Simulation summary

## WSeTe, free-standing 2D crystal
DFT (PBEsol) results
calculated widest gap near the Fermi level: 1.470 eV
calculated gap between filled and empty levels: 1.470 eV

## SnSi3 (space group R3m), (11-20) surface, 6.1 Å film, hydrogen-capped
HSE06@PBE results
electron affinity: 3.1 eV

## NbWSe4 (space group P-6m2), neutral W vacancy, 24-atom cell, from the pure elements
DFT (r2SCAN) results
remark: doubtful: it includes the strain energy of another functional's geometry
formation energy: 4.6 eV

## orthorhombic MoWGeSi3 (space group Amm2)
DFT (PBEsol) results
volume: 14 Å³ per atom